- SnHfO2S (P4/mmm), at 4 GPa: HSE06@PBE computed smallest valence-to-conduction band gap at the same k-point 1.163 eV